Simulation summary

Task: estimate the r²SCAN result for a Zn atom (bonded to 4 O; 3.42 Å from the defect) at an O vacancy (charge 0; the missing O was bonded to 2 Ga and 1 Zn; nearest metals Ga at 1.4 Å, Ga at 1.4 Å, Zn at 2.1 Å, In at 3.1 Å and Zn at 3.2 Å) in amorphous In-Ga-Zn oxide (In:Ga:Zn = 1:1:2) (remark: such values missed their lab check; a learned potential made the glass).
Answer: quadrupole coupling C_Q of ⁶⁷Zn -18.3 MHz and field-gradient asymmetry η 0.52

Task: estimate the LAK on r²SCAN geometries result for a Zn atom (neighbours O at 1.93, 1.95 and 2.00 Å; H at 1.76 Å; nearest metal Zn at 3.08 Å; 1.76 Å from the defect) at an O vacancy holding one H (charge +1; as H on metal; the missing O was bonded to 1 In and 3 Zn; nearest metals Zn at 1.9 Å, Zn at 1.9 Å, Zn at 1.9 Å, In at 2.4 Å and Zn at 3.4 Å) in amorphous mixed oxide of indium, gallium and zinc in the atomic proportions 1:1:4 (remark: such values missed their lab check; a learned potential made the glass).
Answer: quadrupole coupling C_Q of ⁶⁷Zn 19.5 MHz and field-gradient asymmetry η 0.64

Q: What does HSE06 on r²SCAN geometries give for a Zn atom (bonded to 4 O; 3.92 Å from the defect) at an O vacancy holding one H (charge +1; as H on metal; the missing O was bonded to 2 In, 1 Ga and 1 Zn; nearest metals In at 2.1 Å, In at 2.3 Å, Ga at 2.3 Å, Zn at 3.0 Å and Zn at 3.4 Å) in amorphous mixed oxide of indium, gallium and zinc in the atomic proportions 2:1:3 (remark: such values missed their lab check; a learned potential made the glass; the sign means little, as η is near 1)?
A: The quadrupole coupling C_Q of ⁶⁷Zn is -18.6 MHz.

Q: What does r²SCAN give for a Zn atom (bonded to 5 O; 3.89 Å from the defect) at an O vacancy holding one H (charge -1; as H on metal; the missing O was bonded to 1 In, 1 Ga and 1 Zn; nearest metals Zn at 2.0 Å, In at 2.1 Å, Ga at 2.2 Å, Ga at 2.6 Å and Ga at 2.9 Å) in non-crystalline InGaZnO4 (remark: such values missed their lab check; a learned potential made the glass; it may ionize in a larger cell; metals trap two of the electrons, and in HSE06 such forms are almost never as stable as charge +1)?
A: The quadrupole coupling C_Q of ⁶⁷Zn is -27.4 MHz and the field-gradient asymmetry η is 0.63.

Task: estimate the r²SCAN result for a Zn atom (bonded to 4 O; 3.98 Å from the defect) at an O vacancy (charge 0; the missing O was bonded to 4 In; nearest metals In at 1.7 Å, In at 1.9 Å, In at 2.4 Å, In at 2.7 Å and In at 3.6 Å) in amorphous mixed oxide of indium, gallium and zinc in the atomic proportions 2:1:1 (remark: such values missed their lab check; a learned potential made the glass).
Answer: quadrupole coupling C_Q of ⁶⁷Zn 19.2 MHz and field-gradient asymmetry η 0.64

Q: What does r²SCAN with semicore states give for a Zn atom (bonded to 5 O at 1.94 to 2.47 Å) in amorphous mixed oxide of indium, gallium and zinc in the atomic proportions 2:1:2 (quenched, defect-free, sample ID 1) (remark: such values missed their lab check; a learned potential made the glass)?
A: The quadrupole coupling C_Q of ⁶⁷Zn is 44.7 MHz.

Q: What does r²SCAN give for a Zn atom (bonded to 4 O; 3.43 Å from the defect) at an O vacancy holding two H (charge 0; as two H on metals; the missing O was bonded to 3 In and 1 Zn; nearest metals In at 2.1 Å, Zn at 2.1 Å, In at 2.2 Å, In at 2.6 Å and Zn at 2.9 Å) in amorphous In-Zn oxide (In:Zn = 1:3) (remark: such values missed their lab check; a learned potential made the glass)?
A: The quadrupole coupling C_Q of ⁶⁷Zn is 7.8 MHz and the field-gradient asymmetry η is 0.09.

Q: What does HSE06 on r²SCAN geometries give for a Zn atom (neighbours O at 1.93, 1.95, 2.02 and 2.05 Å; nearest metal In at 3.04 Å; 2.35 Å from the defect) at interstitial H (charge +1; as a hydroxyl; nearest metals Zn at 2.4 Å, Zn at 2.5 Å, Ga at 2.6 Å, In at 2.7 Å and In at 2.8 Å) in amorphous mixed oxide of indium, gallium and zinc in the atomic proportions 4:2:3 (remark: such values missed their lab check; a learned potential made the glass; the sign means little, as η is near 1)?
A: The quadrupole coupling C_Q of ⁶⁷Zn is 19.2 MHz and the field-gradient asymmetry η is 0.97.

Q: What does r²SCAN give for a Zn atom (bonded to 4 O; 3.44 Å from the defect) at interstitial H (charge -1; as H on metal; nearest metals Zn at 1.7 Å, In at 2.0 Å, In at 2.6 Å, Zn at 3.0 Å and Ga at 3.1 Å) in amorphous mixed oxide of indium, gallium and zinc in the atomic proportions 5:1:6 (remark: such values missed their lab check; a learned potential made the glass; usually not the lowest form at this charge)?
A: The quadrupole coupling C_Q of ⁶⁷Zn is -16.9 MHz and the field-gradient asymmetry η is 0.69.

Task: estimate the LAK on r²SCAN geometries result for a Zn atom (bonded to 4 O; 2.74 Å from the defect) at an O vacancy holding one H (charge +1; as H on metal; the missing O was bonded to 2 Ga and 2 Zn; nearest metals Ga at 1.7 Å, Zn at 2.5 Å, Zn at 2.7 Å, Zn at 3.4 Å and Ga at 3.6 Å) in amorphous Ga-Zn oxide (Ga:Zn = 1:2) (remark: such values missed their lab check; a learned potential made the glass; includes a lasting rearrangement of the glass).
Answer: quadrupole coupling C_Q of ⁶⁷Zn 32.4 MHz

Task: estimate the r²SCAN result for a Zn atom (with a share of the trapped electrons; neighbours O at 1.98, 2.02 and 2.10 Å; nearest metal Ga at 2.47 Å; 1.61 Å from the defect) at an O vacancy holding one H (charge -1; as H on metal; the missing O was bonded to 1 Ga and 3 Zn; nearest metals Ga at 1.6 Å, Zn at 1.6 Å, Ga at 2.0 Å, Ga at 3.2 Å and Ga at 3.3 Å) in amorphous In-Ga-Zn oxide (In:Ga:Zn = 1:3:2) (remark: such values missed their lab check; a learned potential made the glass; it may ionize in a larger cell; metals trap two of the electrons, and in HSE06 such forms are almost never as stable as charge +1).
Answer: quadrupole coupling C_Q of ⁶⁷Zn 25.2 MHz and field-gradient asymmetry η 0.27

Task: estimate the r²SCAN with semicore states result for a Zn atom (bonded to 4 O at 1.93 to 1.95 Å) in indium zinc oxide (amorphous, 1 In per 2 Zn) (quenched, defect-free, sample ID 1) (remark: such values missed their lab check; a learned potential made the glass; the sign means little, as η is near 1).
Answer: quadrupole coupling C_Q of ⁶⁷Zn 17.9 MHz

Task: estimate the LAK on r²SCAN geometries result for a Zn atom (bonded to 4 O; 2.74 Å from the defect) at an O vacancy (charge +2; the missing O was bonded to 1 Ga and 2 Zn; nearest metals Zn at 2.3 Å, Zn at 2.6 Å, Zn at 2.7 Å, Zn at 2.7 Å and Ga at 3.1 Å) in gallium zinc oxide (amorphous, 1 Ga per 5 Zn) (remark: such values missed their lab check; a learned potential made the glass; includes a lasting rearrangement of the glass).
Answer: quadrupole coupling C_Q of ⁶⁷Zn 16.2 MHz